Simulation summary

According to HSE06, rhombohedral ScB5N6 in #155 has a calculated band gap of 3.67 eV. According to HSE06, In2Ga2SSe3 in P3m1 (-3% uniaxial strain along [11-20]) has a calculated band gap of 1.45 eV. According to HSE06@PBE, tetragonal BiNaRb2F6 in #123 has a calculated band gap of 4.48 eV. According to mBJ, monoclinic GeSiN2O in #9 (ordered Cc structure with 43% unlike-atom pairs) has a calculated band gap of 5.24 eV. According to HSEsol, monoclinic GaIn3N4 in #6 (+1% uniaxial deformation along [010]) has a calculated band gap of 1.02 eV. At the WC level, rhombohedral CoRu in #166 (cell parameters taken from RuIr) shows a calculated band gap of 0.00 eV. At the PBE level, PbSnZr2O6 in P4/mmm shows a calculated band gap of 2.06 eV. According to LDA, Al6PAs2Sb3 in P3m1 (+0.75% biaxial strain in the (0001) plane) has a calculated band gap of 0.49 eV. At the PBE0@PBE level, an atomically thin sheet of Sn2SSe shows a calculated band gap of 1.91 eV. According to PBEsol+D3, PbSi5C6 in P3m1 (remark: doubtful: the gap is so narrow that the bands may be crossed or inverted) has a calculated band gap of 0.14 eV. At the rev-vdW-DF2 level, TaMoPt2Se8 in P-6m2 (-1.6% uniaxial strain along [1-100]) shows a calculated band gap of 0.00 eV. According to PBEsol, monoclinic Zn2MgTe3 in #8 (+3% uniaxial deformation along [100]) has a calculated band gap of 1.20 eV. At the revPBE level, Ir2GeSi2 in I4/mmm (+0.75% biaxial strain in the (001) plane) shows a calculated band gap of 0.00 eV. At the GW (G0W0 from PBE) level, ZrO2 in P42/nmc shows a calculated band gap of 5.51 eV. In experiments on it, the band gap is 5.8 eV (tetragonal). According to PBEsol, rhombohedral Cu2NiAg in #166 (cell parameters taken from CoNiCu2) has a calculated band gap of 0.00 eV. At the LDA (VWN) level, Cr3Si-type AlMo3 ((001) plane strained biaxially by +2.4%, remaining dimensions unchanged) shows a calculated band gap of 0.00 eV. In the lab, unstrained AlMo3 (A15, Pm-3n) shows a band gap of 0 eV (a metal, no gap).